| crystal | space group | case | functional | remark | result | lab value |
|---|---|---|---|---|---|---|
| Mn2OS | P21/m | - | SevenNet-l3i5 (machine-learned potential) | doubtful: it relaxed to a cell whose proportions differ from the given one's by over 8% | V/N 15.9 Å³/atom | - |
| BeZn3Te4 | P3m1 | +3.6% shear strain between [1-100] and [0001] | PBEsol | - | elastic strain energy 2.310 meV/atom; shear stress τ 0.774 GPa | - |
| Pb2ZrSnO6 | Cm | - | HSE06 | - | calculated Eg^dir 3.541 eV | - |
| hexagonal InGaO3 | - | - | GW (G0W0@PBE) | - | calculated Eg^dir 3.123 eV | InGaO3 (β-Ga2O3 type, C2/m): band gap 3.3 eV (approximate) |
| Al3PAsSb | Imm2 | - | PBEsol | without LO-TO splitting | highest optical phonon frequency at Γ 400 cm⁻¹ | - |
| Sc4FeAu9Si7 | P-6 | - | PBE | - | E_f -0.34 eV atom⁻¹ | - |
| Li3CuB4C4 | P2/m | - | PBE | - | minimum first-shell distance around B 1.587 Å; d_max from B to its first coordination shell 1.601 Å | - |
| AlGa3AsP3 | R3m | - | LDA | - | electron band mass 0.33 m_e | - |